{"compound": "Sn7Si", "space_group": "R3m", "system": "(11-20) in-plane biaxial strain of +1.5%, no out-of-plane cell relaxation", "method": "PBEsol", "density of states N(E) averaged over approximately EF ± 0.2 eV [states/eV per atom]": 0.091, "E(ε) − E(0) [meV atom⁻¹]": 4.742, "average in-plane normal stress (+ tensile, − compressive) [GPa]": 1.477}
{"compound": "MnFeB2", "space_group": "Amm2", "system": "(001) in-plane biaxial strain of +4.5%, no out-of-plane cell relaxation", "method": "PBEsol", "density of states N(E) averaged over approximately EF ± 0.2 eV [states/eV per atom]": 0.557, "mean carrier speed at the Fermi energy [10⁵ m/s]": 2.844, "spin polarization near the Fermi level [%]": -36.98, "highest spin magnetic moment among all atomic sites [μ_B]": 1.775, "E(ε) − E(0) [meV atom⁻¹]": 61.20, "average in-plane normal stress (+ tensile, − compressive) [GPa]": 24.98}
{"compound": "CaCoCu2", "space_group": "R3m", "method": "r2SCAN+rVV10", "density of states N(E) averaged over approximately EF ± 0.2 eV [states/eV per atom]": 0.560, "mean carrier speed at the Fermi energy [10⁵ m/s]": 4.442, "spin polarization near the Fermi level [%]": -30.75, "highest spin magnetic moment among all atomic sites [μ_B]": 1.820}
{"compound": "RuPd", "space_group": "P4/nmm", "method": "MGGAC", "density of states N(E) averaged over approximately EF ± 0.2 eV [states/eV per atom]": 1.018, "mean carrier speed at the Fermi energy [10⁵ m/s]": 4.716}
{"compound": "YPtAu2", "space_group": "P4/mmm", "method": "WC+SOC", "density of states N(E) averaged over approximately EF ± 0.2 eV [states/eV per atom]": 0.666, "mean carrier speed at the Fermi energy [10⁵ m/s]": 4.424}
{"compound": "TiMoS4", "space_group": "R3m", "method": "HSE06+D3(BJ)", "density of states N(E) averaged over approximately EF ± 0.2 eV [states/eV per atom]": 0.153}
{"compound": "HfZr4", "space_group": "Immm", "method": "HSE06", "density of states N(E) averaged over approximately EF ± 0.2 eV [states/eV per atom]": 0.597}
{"compound": "Cu2Si", "space_group": "P-62m", "system": "fixed Pd2Si cell", "method": "r2SCAN+rVV10", "density of states N(E) averaged over approximately EF ± 0.2 eV [states/eV per atom]": 0.407}
{"compound": "IrCuPt4", "space_group": "I422", "method": "LDA", "density of states N(E) averaged over approximately EF ± 0.2 eV [states/eV per atom]": 1.222}
{"compound": "Ca2PtAuN", "space_group": "P4/mmm", "system": "fixed Ca2NiAuN cell", "method": "HSE06", "density of states N(E) averaged over approximately EF ± 0.2 eV [states/eV per atom]": 0.251}
{"compound": "La2RuSe", "space_group": "P4/mmm", "method": "r2SCAN+SOC", "density of states N(E) averaged over approximately EF ± 0.2 eV [states/eV per atom]": 0.452}
{"compound": "YCu2Ge2", "space_group": "I4/mmm", "method": "PBEsol", "density of states N(E) averaged over approximately EF ± 0.2 eV [states/eV per atom]": 0.228, "orientationally averaged unscreened plasma frequency [eV]": 4.916, "ab-plane unscreened plasma frequency [eV]": 4.929, "Drude plasma energy ħω_p along the c axis [eV]": 4.889, "bulk resistivity × MFP, directional mean [10⁻¹⁶ Ω m²]": 16.68, "(ρλ)_ab [10⁻¹⁶ Ω m²]": 17.81}